DFT results

[DFT-HSE06] (10-11) PdAu2Zn2 surface (space group R-3m), 10.8 Å film: work function = 4.07 eV
[DFT-HSE06] MgAg2Cu, (110) film, about 11 Å thick: calculated band gap = 0.00 eV
[WC] (11-20) MgGeSb2 surface (space group P3m1), 6.6 Å film (remark: doubtful: it includes the strain energy of another functional's geometry): surface energy = 0.32 J/m2
[PBEsol+DMFT] NiAlGe (space group F-43m), Pd on the Ni site, 1 in 8: largest lasting moment of a d shell in the paramagnet = 0.021 μB, largest instantaneous moment of a d shell = 0.949 μB
[HSE12] Cs2MoOF5, (100) film, about 10 Å thick ({110} on the underlying cubic axes), with Cl for the outermost F: calculated band gap = 3.50 eV
[DFT (LDA)] TeSe2, S on the Se site in a sheet, 1 in 24: ionization energy = 5.86 eV
[r2SCAN+rVV10] Mg3CdZn2Se6 (space group Cm), neutral F interstitial, 36-atom cell, from the pure elements: defect formation energy = -2.71 eV
[HISS] Zr5SnSb2 (space group C2/c): density of states within about 0.4 eV of the Fermi level = 0.569 states/eV per atom
[DFT (LDA)] La2Ir2Al2Ga (space group C2/m): density of states within about 0.4 eV of the Fermi level = 0.610 states/eV per atom
[BEEF-vdW] Mg4PdZn2, (0001) film, about 7 Å thick (on the ordered crystal's own axes), with Li for the outermost Mg: work function = 3.31 eV
[DFT-r2SCAN] Hf4C2SbAs (space group P-6m2), (11-20) surface, 5.1 Å film: work function = 3.94 eV
[PET-OMat-S (machine-learned potential)] Rb2YScS4 (space group P-3m1): shear modulus (Hill average) = 26.81 GPa, Young's modulus (Hill average) = 67.01 GPa, elastic constant C11 = 83.45 GPa, elastic constant C12 = 28.49 GPa, elastic constant C13 = 23.63 GPa, elastic constant C33 = 83.49 GPa
[HSEsol] Ti2PtCuAl2 (space group P-6m2), Mn on the Ti site, 1 in 16: largest spin moment on one atom = 4.246 μB
[DFT-r2SCAN] K4H3F (space group I4/mmm), neutral K monovacancy (next to 2 F and 4 H), 32-atom cell, from the pure elements: defect formation energy = 3.53 eV
[DFT-PBEsol] ordered LaFeSi0.5Ge1.5 (space group Pm): density of states within about 0.4 eV of the Fermi level = 0.581 states/eV per atom, energy of mixing from LaFeSi2 and LaFeGe2 in the P21/m structure = -28.62 meV/atom
[DFT-r2SCAN] Sc2FePt (space group Fm-3m), Ni on the Fe site, 1 in 8 (remark: doubtful): substitution energy = -2.44 eV